DFT results

A Cu atom occupying a Si lattice site (Cu$_{\mathrm{Si}}$) in zinc blende SiGe (space group F$\bar{4}$3m, cubic) (ordered compound, not a random alloy, M$_{tot}$(q = -2) = 1 μB, M$_{tot}$(q = -3) = 0 μB) was studied in DFT-r2SCAN (remark: one charge would lose its carrier to a band; such values missed their lab check), where its reorganization energy in charge state -2, from the optimized geometry of charge state -3 equals 0.07 eV, its mean number of phonons emitted (Huang–Rhys factor) on relaxing in charge state -2 from the charge -3 geometry equals 4.9, its effective phonon energy ħΩ in charge state -2, along the -2/-3 configuration coordinate equals 15 meV, its reorganization energy in charge state -3, from the optimized geometry of charge state -2 equals 0.08 eV, its mean number of phonons emitted (Huang–Rhys factor) on relaxing in charge state -3 from the charge -2 geometry equals 5.5 and its effective phonon energy ħΩ in charge state -3, along the -2/-3 configuration coordinate equals 15 meV. B on C's site in 3C-SiC (space group F-43m) (net spin 2 μB at charge +1 and 1 μB at charge 0) was studied in DFT-r2SCAN (remark: one charge would lose its carrier to a band; from an extrapolated curve; such values missed their lab check), where its reorganization energy in charge state +1, from the optimized geometry of charge state 0 equals 0.13 eV and its mean number of phonons emitted (Huang–Rhys factor) on relaxing in charge state +1 from the charge 0 geometry equals 1.9. A Sn–H defect pair (Sn$_{\mathrm{Hf}}$–H$_{\mathrm{i}}$) in m-hafnium(IV) oxide (total magnetic moment 0 μB for q = -1 and 1 μB for q = -2, metastable configuration at q = -2) was studied in DFT-HSE06 (remark: one charge is never the lowest (negative U); the pair isn't bound at some charges; from an extrapolated curve; such values missed their lab check), where its reorganization energy in charge state -2, from the optimized geometry of charge state -1 equals 1.06 eV and its mean number of phonons emitted (Huang–Rhys factor) on relaxing in charge state -2 from the charge -1 geometry equals 23. Ta at an interstitial site (Ta$_{\mathrm{i}}$) in zinc blende gallium monoarsenide (spin-polarized, total moment 2 μB at charge state +1 and 1 μB at charge state 0) was studied in DFT-HSE06 (remark: such values missed their lab check), where its reorganization energy in charge state +1, from the optimized geometry of charge state 0 equals 0.21 eV, its mean number of phonons emitted (Huang–Rhys factor) on relaxing in charge state +1 from the charge 0 geometry equals 18, its effective phonon energy ħΩ in charge state +1, along the +1/0 configuration coordinate equals 11 meV, its reorganization energy in charge state 0, from the optimized geometry of charge state +1 equals 0.19 eV, its mean number of phonons emitted (Huang–Rhys factor) on relaxing in charge state 0 from the charge +1 geometry equals 15 and its effective phonon energy ħΩ in charge state 0, along the +1/0 configuration coordinate equals 12 meV. A Sb atom occupying a N lattice site (Sb$_{\mathrm{N}}$) in wurtzite aluminium nitride (spin-polarized, total moment 1 μB at charge state +1 and 0 μB at charge state 0) was studied in DFT-r2SCAN (remark: such values missed their lab check), where its reorganization energy in charge state +1, from the optimized geometry of charge state 0 equals 0.67 eV, its mean number of phonons emitted (Huang–Rhys factor) on relaxing in charge state +1 from the charge 0 geometry equals 12, its effective phonon energy ħΩ in charge state +1, along the +1/0 configuration coordinate equals 44 meV, its reorganization energy in charge state 0, from the optimized geometry of charge state +1 equals 0.73 eV, its mean number of phonons emitted (Huang–Rhys factor) on relaxing in charge state 0 from the charge +1 geometry equals 13 and its effective phonon energy ħΩ in charge state 0, along the +1/0 configuration coordinate equals 46 meV. Within DFT-HSE06, a Li–N defect pair (Li$_{\mathrm{Zn}}$–N$_{\mathrm{O}}$) in InGaZnO$_4$ (indium gallium zinc oxide) (space group P2/m, monoclinic) (ordered-cation cell, O site, neighbours 2 Ga + 2 Zn, d$_{avg}$ = 2.03 Å, M = 2 μB (q = +2), M = 1 μB (q = +1), metastable at q = +1) (remark: one charge is never the lowest (negative U); such values missed their lab check) is found to have a reorganization energy in charge state +2, from the optimized geometry of charge state +1 of 1.40 eV, a mean number of phonons emitted (Huang–Rhys factor) on relaxing in charge state +2 from the charge +1 geometry of 57, an effective phonon energy ħΩ in charge state +2, along the +2/+1 configuration coordinate of 21 meV, a reorganization energy in charge state +1, from the optimized geometry of charge state +2 of 1.52 eV, a mean number of phonons emitted (Huang–Rhys factor) on relaxing in charge state +1 from the charge +2 geometry of 47 and an effective phonon energy ħΩ in charge state +1, along the +2/+1 configuration coordinate of 29 meV. Within DFT-r2SCAN, a S atom occupying an O lattice site (S$_{\mathrm{O}}$) in β-gallium sesquioxide (at the O site with 3 Ga neighbors (average distance 1.91 Å), spin moment 0 μB in the +4 charge state and 1 μB in the +3 charge state, with the +4 charge state in a metastable structure) (remark: it has rearranged away from the named sites; the same atoms are lower as another defect; one charge is never the lowest (negative U); from an extrapolated curve; such values missed their lab check) is found to have a reorganization energy in charge state +4, from the optimized geometry of charge state +3 of 3.89 eV, a mean number of phonons emitted (Huang–Rhys factor) on relaxing in charge state +4 from the charge +3 geometry of 60, a reorganization energy in charge state +3, from the optimized geometry of charge state +4 of 2.56 eV and a mean number of phonons emitted (Huang–Rhys factor) on relaxing in charge state +3 from the charge +4 geometry of 83. A Cu atom occupying a Cd lattice site (Cu$_{\mathrm{Cd}}$) in zinc blende cadmium(II) telluride (space group F$\bar{4}$3m, cubic) (spin-polarized, total moment 1 μB at charge state 0 and 0 μB at charge state -1) was studied in DD-r2SCAN (remark: such values missed their lab check), where its reorganization energy in charge state 0, from the optimized geometry of charge state -1 equals 0.11 eV, its mean number of phonons emitted (Huang–Rhys factor) on relaxing in charge state 0 from the charge -1 geometry equals 11, its effective phonon energy ħΩ in charge state 0, along the 0/-1 configuration coordinate equals 8 meV, its reorganization energy in charge state -1, from the optimized geometry of charge state 0 equals 0.13 eV, its mean number of phonons emitted (Huang–Rhys factor) on relaxing in charge state -1 from the charge 0 geometry equals 12 and its effective phonon energy ħΩ in charge state -1, along the 0/-1 configuration coordinate equals 9 meV. Within HISS, a Ca–S defect pair (Ca$_{\mathrm{Ga}}$–S$_{\mathrm{N}}$) in wurtzite gallium mononitride (space group P6$_3$mc, hexagonal) (spin-polarized, total moment 1 μB at charge state +1 and 0 μB at charge state 0) (remark: such values missed their lab check) is found to have a reorganization energy in charge state +1, from the optimized geometry of charge state 0 of 0.68 eV, a mean number of phonons emitted (Huang–Rhys factor) on relaxing in charge state +1 from the charge 0 geometry of 18, an effective phonon energy ħΩ in charge state +1, along the +1/0 configuration coordinate of 33 meV, a reorganization energy in charge state 0, from the optimized geometry of charge state +1 of 0.75 eV, a mean number of phonons emitted (Huang–Rhys factor) on relaxing in charge state 0 from the charge +1 geometry of 18 and an effective phonon energy ħΩ in charge state 0, along the +1/0 configuration coordinate of 37 meV. In on Si's site next to interstitial Ni in diamond cubic Si (space group Fd-3m) (net spin 1 μB at charge 0 and 0 μB at charge -1, in a metastable form at charge -1) was studied in DD-r2SCAN (remark: such values missed their lab check), where its reorganization energy in charge state 0, from the optimized geometry of charge state -1 equals 0.09 eV, its mean number of phonons emitted (Huang–Rhys factor) on relaxing in charge state 0 from the charge -1 geometry equals 5.5, its effective phonon energy ħΩ in charge state 0, along the 0/-1 configuration coordinate equals 16 meV, its reorganization energy in charge state -1, from the optimized geometry of charge state 0 equals 0.08 eV, its mean number of phonons emitted (Huang–Rhys factor) on relaxing in charge state -1 from the charge 0 geometry equals 5.4 and its effective phonon energy ħΩ in charge state -1, along the 0/-1 configuration coordinate equals 16 meV. Within DFT-HSE06, an Y–H defect pair (Y$_{\mathrm{Zr}}$–H$_{\mathrm{i}}$) in HfZrO$_4$ (hafnium zirconate) (space group Pc, monoclinic) (spin-polarized, total moment 0 μB at charge state 0 and 1 μB at charge state -1) (remark: one charge is never the lowest (negative U); such values missed their lab check) is found to have a reorganization energy in charge state 0, from the optimized geometry of charge state -1 of 1.21 eV, a mean number of phonons emitted (Huang–Rhys factor) on relaxing in charge state 0 from the charge -1 geometry of 23, an effective phonon energy ħΩ in charge state 0, along the 0/-1 configuration coordinate of 46 meV and an effective phonon energy ħΩ in charge state -1, along the 0/-1 configuration coordinate of 43 meV. Within DFT-HSE06, a Co atom occupying a Ti lattice site (Co$_{\mathrm{Ti}}$) in antiferrodistortive strontium titanium trioxide (spin-polarized, total moment 2 μB at charge state +1 and 1 μB at charge state 0) (remark: the same atoms are lower as another defect; the spin is unsure; depends on the cell's size; may include a distortion of the host itself; such values missed their lab check) is found to have a reorganization energy in charge state +1, from the optimized geometry of charge state 0 of 0.80 eV, a mean number of phonons emitted (Huang–Rhys factor) on relaxing in charge state +1 from the charge 0 geometry of 18, an effective phonon energy ħΩ in charge state +1, along the +1/0 configuration coordinate of 34 meV, a reorganization energy in charge state 0, from the optimized geometry of charge state +1 of 0.90 eV, a mean number of phonons emitted (Huang–Rhys factor) on relaxing in charge state 0 from the charge +1 geometry of 22 and an effective phonon energy ħΩ in charge state 0, along the +1/0 configuration coordinate of 31 meV.